Calculated properties

At the r2SCAN level, GeMn6 (#2) shows a compression modulus of 75 GPa.

According to r2SCAN+rVV10, CsGaHfSi9Te2Ti4Zr (#6) has a compression modulus of 97 GPa.

At the r2SCAN+rVV10 level, GaNaSe5Zn3 (#198) shows a compression modulus of 48 GPa.

At the r2SCAN level, CsN20Si8Ta8 (#187) shows a compression modulus of 106 GPa.

According to r2SCAN, LaNiSnSr (#62) has a compression modulus of 40 GPa.

At the r2SCAN+U level, AgFeO8W2 (#13) shows a compression modulus of 119 GPa.

At the r2SCAN level, InTe6Zn5 (#160) shows a compression modulus of 46 GPa.

According to r2SCAN+rVV10, double perovskite CdO6Sr2Te has a compression modulus of 134 GPa.

At the r2SCAN+rVV10 level, Y3AsTe3 (I4132) shows a compression modulus of 47 GPa.

At the r2SCAN level, InLi2 (#63) shows a compression modulus of 31 GPa.

According to PBEsol, N18Si17SnTi36 (#187) has a compression modulus of 193 GPa.

At the r2SCAN level, Cd2Ni6Sn2Tl (#164) shows a compression modulus of 80 GPa.

According to r2SCAN, Bi2CuNi (#164) has a compression modulus of 88 GPa.

According to r2SCAN, Cu2GaPd5 (#123) has a compression modulus of 175 GPa.

According to r2SCAN, Mn4Pt12B (Im-3m) has a compression modulus of 221 GPa.

At the r2SCAN level, Ba2O8Si3 (#4) shows a compression modulus of 63 GPa.

According to r2SCAN+U, CoHfO6Sc2 (#73) has a compression modulus of 182 GPa.

According to r2SCAN, Cs2CuNbOTe3 (P21/c) has a compression modulus of 16 GPa.

According to r2SCAN+rVV10, Bi17GdSb6Se36 (#6) has a compression modulus of 33 GPa.

At the r2SCAN level, HoInNi4 (#216) shows a compression modulus of 152 GPa.

At the r2SCAN level, Al8OsRe7Si8 (#107) shows a compression modulus of 224 GPa.

According to r2SCAN+rVV10, GaSbTeZn (#31) has a compression modulus of 53 GPa.

According to r2SCAN, F6IrRu (#148) has a compression modulus of 60 GPa.

At the PBEsol level, MoSc2Si2 (#127) shows a compression modulus of 135 GPa.

At the r2SCAN level, O16Sc4TeTi4 (#2) shows a compression modulus of 118 GPa.

According to r2SCAN, NaO3P (#2) has a compression modulus of 49 GPa.

According to r2SCAN, L21 Fe2GaTa has a compression modulus of 160 GPa.

According to PBEsol, Bi2Pd3S2 (#199) has a compression modulus of 76 GPa.

According to r2SCAN, GeKO5Ta (#2) has a compression modulus of 78 GPa.

At the r2SCAN+rVV10 level, Bi4O32TlV5W4 (#1) shows a compression modulus of 78 GPa.

According to r2SCAN, Ni3O11Sr6 (#71) has a compression modulus of 120 GPa.

At the r2SCAN level, KS6Sc8Se6 (#164) shows a compression modulus of 25 GPa.